Computed values

* Ca2Sn (Pnma): HSE06, on r2SCAN's cells pressure coefficient of the HSE06 band gap -145.3 meV per GPa
* TlAuCl2 (I4/mcm): HSE06, on r2SCAN's cells pressure coefficient of the HSE06 band gap -333.3 meV per GPa
* MgRbIBr2 (P4/mbm): HSE06, on r2SCAN's cells pressure coefficient of the HSE06 band gap 164.2 meV per GPa, volume deformation potential aV of the HSE06 bandgap -4.14 eV
* AgAuF4 (C2/m): HSE06, on r2SCAN's cells pressure coefficient of the HSE06 band gap -102.7 meV per GPa
* alpha-NaFeO2-type SrHfN2 (R-3m): HSE06, on r2SCAN's cells pressure coefficient of the HSE06 band gap -10.4 meV per GPa, volume deformation potential aV of the HSE06 bandgap 1.75 eV
* SnTl6I10 (R3): HSE06, on r2SCAN+rVV10's cells pressure coefficient of the HSE06 band gap -87.0 meV per GPa, volume deformation potential aV of the HSE06 bandgap 1.64 eV
* Sr4NaN2I3 (R3m): HSE06, on r2SCAN's cells pressure coefficient of the HSE06 band gap 113.5 meV per GPa